Q: What does CCSD(T)//ωB97X-D3(BJ) give for the loss of Cl⁻ from SiCl3(NCO) on gas-phase electron attachment to leave neutral SiCl2(NCO) (remark: not checked against measurements)?
A: The reaction threshold energy from thermochemistry at 0 K is 1.25 eV.

Task: estimate the ωB97M-V//ωB97X-D3(BJ) result for the gas-phase dissociative electron attachment e⁻ + SiCl(NMe2) → SiCl + NMe2⁻ (remark: not checked against measurements).
Answer: reaction threshold energy from thermochemistry at 0 K 3.61 eV